Computed values

According to r²SCAN, cubic Ba2SmTaO6 in Pn-3, No. 201 has a high-frequency dielectric constant of 4.30, a frequency of the softest optical mode at the Brillouin-zone center of -71 cm⁻¹ and an ω_max(Γ) with LO–TO splitting of 818 cm⁻¹.